First-principles data

With GGA-PBEsol, we obtain for Ta3CN2(010) [Amm2, no. 38] (4.5 Å film) a DOS near E_F (about ±0.2 eV) of 0.958 states/eV per atom.

Calculations on the (10-10) surface of hcp Ni [P63/mmc] (4.3 Å film) with GGA-PBE yield a DOS near E_F (about ±0.2 eV) of 2.085 states/eV per atom, a near-E_F spin polarization of -82.50 % and a maximum local spin moment of 0.747 Bohr magnetons.

With LDA, we obtain for Ti2HfCN2 [I4/mmm] a DOS near E_F (about ±0.2 eV) of 0.383 states/eV per atom.

Calculations on Pb3Sn(0001) [P63/mmc, no. 194] (5.6 Å film) with GGA-PBE (remark: doubtful) yield a DOS near E_F (about ±0.2 eV) of 0.583 states/eV per atom.

With PW91, we obtain for a film, in (001) orientation, of CuAuSn (about 13 Å thick ({001} on the underlying tetragonal axes), with Pb for the outermost Sn) (remark: doubtful) a DOS near E_F (about ±0.2 eV) of 0.408 states/eV per atom.

With GGA-PBE, we obtain for ordered Ta0.5Nb0.5As0.5P0.5 [Imm2, no. 44] a DOS near E_F (about ±0.2 eV) of 0.147 states/eV per atom.

Calculations on the (11-20) surface of TaNbC2 [P-6m2] (7.3 Å film) with r²SCAN yield a DOS near E_F (about ±0.2 eV) of 0.468 states/eV per atom.

Calculations on ordered Zr0.5Ti0.5Cu(110) [P4/mmm, no. 123] (4.4 Å film) with GGA-PBE yield a DOS near E_F (about ±0.2 eV) of 1.460 states/eV per atom, a near-E_F spin polarization of 6.92 % and a maximum local spin moment of 0.460 Bohr magnetons.